C<sub>6</sub>H<sub>4</sub>ClNO<sub>2</sub> in P-1 by r2SCAN+D3(BJ) (remark: doubtful) → direction-averaged hole mass m<sub>h</sub> (harmonic mean) 5.568 m_e
BaIn<sub>2</sub>O<sub>4</sub> in P2<sub>1</sub>/m by r2SCAN meta-GGA → direction-averaged hole mass m<sub>h</sub> (harmonic mean) 1.472 m_e